First-principles data

We ran HSE06-D3(BJ)//r2SCAN+rVV10 on the reaction SiH4(g) → SiH3* + H* (dissociative adsorption; SiH3 goes to the Al atom and H to the N atom) at two top atoms that surface each other across a trough (bare Al and bare N) on clean AlN(101̄0) surface (1.23 nm² slab cell) (remark: not checked against measurements) and found that its E_ads before reaction (negative = bound) is -0.66 eV and its reaction energy ΔE, separated reactants → product is -1.82 eV.
We ran rev-vdW-DF2//r2SCAN+rVV10 on the reaction O-Hf(NEtMe)3* + Me2NNH2 → O-Hf(NEtMe)2(NHNMe2)* + HNEtMe (co-reactant's ligand exchange; following O-H* + Hf(NEtMe)4 → O-Hf(NEtMe)3* + HNEtMe; the grafted Hf is bonded to one O and one OH of the surface) on α-cristobalite SiO2(101) with 4.9 single silanols per nm² (1.63 nm² cell) (remark: not checked against measurements) and found that its E_ads before reaction (negative = bound) is -1.00 eV, its net reaction energy including product desorption, from separated reactants to separated products is -0.10 eV, its energy of reaction from isolated reactants to isolated products, at the best site identified is -0.39 eV, its reaction energy from separated reactants to adsorbed products, before desorption is -0.17 eV and its desorption energy E_des (gaseous product) is 0.07 eV.
We ran rev-vdW-DF2//r2SCAN+rVV10 on the reaction SiH3Cl(g) → SiH2Cl* + H* (dissociative adsorption) at two neighbouring rebonded atoms at a step's foot (bare Si and bare Si) on otherwise H-covered Si(001)-2×1 with rebonded SB steps (4.73 nm² cell) (remark: not checked against measurements) and found that its E_ads before reaction (negative = bound) is -0.37 eV and its reaction energy ΔE, separated reactants → product is -2.55 eV.
When the reaction B2H6(g) → BH3* + BH3(g) (dissociative adsorption) at the two atoms of one dimer (bare Ge and bare Ge) on Si(001)-(2×1) with all other surface sites capped by H (2.36 nm² slab cell) is calculated with r2SCAN+rVV10 (remark: not checked against measurements), the E_ads before reaction (negative = bound) is -0.33 eV and the net reaction energy including product desorption, from separated reactants to separated products is 0.49 eV.
We ran r2SCAN+rVV10 on the ligand transfer F* + SiCl2(CH3)2 → Cl* + SiFCl(CH3)2, which hands Cl to a top In atom (originally bonded to 3 O and 3 F) on fluorinated bixbyite In2O3(111), with 3.4 F per nm² (1.78 nm² cell) (remark: not checked against measurements) and found that its E_ads before reaction (negative = bound) is -0.49 eV, its reaction energy ΔE = E(separated products) − E(separated reactants) is -0.86 eV, its reaction energy from the separated reactants to the adsorbed products, before desorption is -1.35 eV and its desorption energy of the product molecule is 0.49 eV.
When the reaction Ge-H* + AlMe2(OiPr) → Ge-AlMe(OiPr)* + CH4 (ligand exchange on a hydrogen-ended surface) on Ge(100)-(2×1), with one H on each dimer atom (1.28 nm² cell) is calculated with HSE06-D3(BJ)//r2SCAN+rVV10 (remark: not checked against measurements), the E_ads before reaction (negative = bound) is -0.76 eV, the net reaction energy including product desorption, from separated reactants to separated products is -1.19 eV, the reaction energy from separated reactants to adsorbed products, before desorption is -1.43 eV and the desorption energy E_des (gaseous product) is 0.24 eV.
When the reaction NH2(g) + H* → NH3(g) (abstraction by a radical) at a surface Si atom on 4H-SiC(0001) with hydrogen surface termination (periodic cell with a 0.98 nm² cross section) is calculated with r2SCAN+rVV10 (remark: not checked against measurements), the adsorption energy E_ads of the reactant (negative = exothermic) is -0.13 eV, the reaction energy after byproduct desorption, relative to the separated reactants is -0.88 eV, the reaction energy from isolated reactants to adsorbed products (before desorption) is -1.01 eV and the desorption energy of the gaseous byproduct is 0.13 eV.
When the reaction Hf(NEtMe)4 → Hf(NEtMe)3* + NEtMe* (dissociative adsorption) on uncovered β-Si₃N₄(0001) (1.50 nm² slab cell) is calculated with rev-vdW-DF2//r2SCAN+rVV10 (remark: not checked against measurements), the E_ads before reaction (negative = bound) is -5.48 eV and the energy change from the separated reactants to the product, at the best site located is -5.84 eV.
When the reaction NH3(g) + CH3* → NH2* + CH4(g) (exchange with a surface group; the molecule's H atom bonds to the surface group's C atom, and the rest of the molecule stays on the surface) at a surface Ga atom on otherwise H-terminated GaN(0001) under +1.5% in-plane strain (0.75 ML H coverage, H on an adjacent Ga, 1.08 nm² surface cell) is calculated with r2SCAN+rVV10 (remark: not checked against measurements), the E_ads before reaction (negative = bound) is -1.95 eV, the net reaction energy including product desorption, from separated reactants to separated products is -0.68 eV, the reaction energy from separated reactants to adsorbed products, before desorption is -0.69 eV and the desorption energy E_des (gaseous product) is 0.02 eV.
When the ligand transfer F* + BCl3 → Cl* + BFCl2, which hands Cl to a top In atom (originally bonded to 6 F; already with 1 Cl in place of as many F) on InF₃ surface with (011̄2) orientation (lateral cell area of 1.17 nm²) is calculated with HSE06-D3(BJ)//r2SCAN+rVV10 (remark: not checked against measurements), the E_ads before reaction (negative = bound) is -1.32 eV, the reaction energy ΔE = E(separated products) − E(separated reactants) is -0.63 eV, the reaction energy from the separated reactants to the adsorbed products, before desorption is -2.09 eV and the desorption energy of the product molecule is 1.46 eV.
We ran rev-vdW-DF2//r2SCAN+rVV10 on the etch step Cl2(g) → Cl (on 1 O and 1 Ti) + Cl (on 1 Ti) (Cl2 breaking its Cl-Cl bond) on bare tetragonal SrTiO3(001), TiO2-ended (1.21 nm² cell) (remark: not checked against measurements) and found that its E_ads before reaction (negative = bound) is -0.60 eV and its ΔE_rxn (separated reactants → product) is -0.95 eV.
We ran rev-vdW-DF2//r2SCAN+rVV10 on the reaction Si2H6(g) + H* → SiH3* + SiH4(g) (exchange with a surface group; the molecule's Si atom gives one of its own H atoms to the leaving group, and takes the surface's) at a surface Si atom on H-covered Si(001)-2×1, with one P atom just under the site (2.36 nm² cell) (remark: not checked against measurements) and found that its E_ads before reaction (negative = bound) is -0.34 eV, its net reaction energy including product desorption, from separated reactants to separated products is -0.31 eV, its reaction energy from separated reactants to adsorbed products, before desorption is -0.47 eV and its desorption energy E_des (gaseous product) is 0.16 eV.
When the etch step COF2(g) → COF (on 1 Hf and 1 O) + F (on 2 Hf) (COF2 breaking its C-F bond) on bare a-HfO₂ (lateral cell area of 1.19 nm²) is calculated with ωB97M-V//r2SCAN+rVV10 (remark: not checked against measurements; one patch of a glass that a learned potential made), the E_ads before reaction (negative = bound) is -1.18 eV and the ΔE_rxn (separated reactants → product) is -2.95 eV.